DFT results

Task: estimate the r²SCAN result for Co_Pd in Zn7Pd (Fm-3m, #225) (1 out of 4).
Answer: a 7.603 Å, mean dopant–neighbour distance over the 12 closest atoms 2.628 Å and relative change in volume per atom -1.330 %

Q: What does r²SCAN give for Al2Pt3Mg3 (P63/mcm, #193)?
A: The a is 7.610 Å and the unit-cell edge length c is 5.248 Å.

Task: estimate the r²SCAN result for Sn2Pd4Ca3 (C2/m, #12).
Answer: a 10.36 Å, unit-cell parameter b 4.535 Å and unit-cell edge length c 8.767 Å

Q: What does r²SCAN give for Bi2Ta3S6 (P63/mcm, #193)?
A: The a is 5.747 Å and the unit-cell edge length c is 17.44 Å.

Q: What does r2SCAN+D3(BJ) give for Sb4STe5 (Pm)?
A: The a is 7.313 Å, the unit-cell parameter b is 4.224 Å, the unit-cell edge length c is 10.48 Å and the lattice parameter β (conventional cell) is 102.9 degrees.

Q: What does r²SCAN give for Cr_Bi in Bi2MgO6 (P42/mnm, #136) (1 out of 8)?
A: The a is 4.823 Å, the unit-cell edge length c is 9.614 Å, the mean dopant–neighbour distance over the 6 closest atoms is 1.920 Å and the relative change in volume per atom is -2.299 %.

Q: What does r2SCAN+D3(BJ) give for ordered HfNbS3.5Te0.5 (Cm, #8)?
A: The a is 25.08 Å, the unit-cell parameter b is 3.512 Å and the unit-cell edge length c is 6.129 Å.

Task: estimate the PBEsol result for Ba2N2At (P-1, #2).
Answer: a 4.408 Å, unit-cell parameter b 7.330 Å and unit-cell edge length c 8.716 Å

Task: estimate the r²SCAN result for In_Sr in orthorhombic SnSrO3 (Pnma, #62) (1 out of 8).
Answer: a 5.727 Å, unit-cell parameter b 8.129 Å, unit-cell edge length c 5.704 Å, mean dopant–neighbour distance over the 8 closest atoms 2.609 Å and relative change in volume per atom 0.154 %

Task: estimate the r²SCAN result for CoAl3 (P-3m1).
Answer: a 2.790 Å and unit-cell edge length c 8.285 Å

Task: estimate the PBEsol result for Ge substituting for P (site 1 of 2) in SnPSe3 (Pc) (1 in 8).
Answer: a 6.810 Å, unit-cell parameter b 7.654 Å, unit-cell edge length c 11.53 Å, mean dopant–neighbour distance over the 4 closest atoms 2.345 Å and relative change in volume per atom -0.252 %

Task: estimate the PBEsol result for Zr_Hf in AlCo2Hf (Fm-3m, #225) (1 out of 8).
Answer: a 5.968 Å, mean dopant–neighbour distance over the 8 closest atoms 2.592 Å and relative change in volume per atom 0.217 %

Task: estimate the r²SCAN result for Sc_Y in Ru5Zr4Y (P4/mmm, #123) (1 out of 4).
Answer: a 3.273 Å, unit-cell edge length c 16.46 Å, mean dopant–neighbour distance over the 14 closest atoms 3.074 Å and relative change in volume per atom -0.871 %

Q: What does r²SCAN give for Si_P (site 3 of 4) in Al6InP4As3 (R3m, #160) (1 out of 12)?
A: The a is 3.979 Å, the unit-cell edge length c is 68.45 Å, the mean dopant–neighbour distance over the 4 closest atoms is 2.467 Å and the relative change in volume per atom is 0.498 %.

Q: What does r²SCAN give for YLaSbTe (R3m, #160)?
A: The a is 4.490 Å and the unit-cell edge length c is 22.11 Å.

Task: estimate the r²SCAN result for Ni5Ta (Cmmm, #65).
Answer: a 3.594 Å, unit-cell parameter b 10.61 Å and unit-cell edge length c 3.616 Å